Simulation summary

crystal	space group	case	theory	result
titanium copper boride Ti₂Cu₆B	Fm-3m	-	BEEF-vdW	cell volume per atom 12.8 Å3/atom
Ba2MgSe2F2	P-4m2	-	SevenNet-0+D3(BJ) (machine-learned potential)	ΔH_f -2.64 eV atom⁻¹
intermetallic TiMnPtZn	I-4m2	-	GGA-PBEsol	volumetric mass density 10.91 g/cc; average nearest-neighbor distance 2.621 Å; unit-cell edge length a 4.376 Å; unit-cell edge length c 5.774 Å; mean distance between the manganese site and the 8 closest atoms 2.621 Å
C₄Si	R3m	+1.2% uniaxial strain along [0001]	GFN1-xTB (tight binding)	hole effective mass (harmonic mean over directions) 0.932 m0